Computed values

According to WC, hexagonal yttrium antimonide (Y$_{5}$Sb$_{3}$) (P6$_{3}$/mcm) has a mean density of states in a window of roughly ±0.4 eV centred on E$_{F}$ of 0.764 states/eV per atom.
At the PBEsol+D3 level, tetragonal Ca$_{2}$ZnO$_{2}$Cl$_{2}$ (I4/mmm) (at a pressure of 15 GPa) shows a wavenumber of the lowest-lying optical phonon at the Brillouin zone centre (negative if imaginary) of 137.7 cm⁻¹.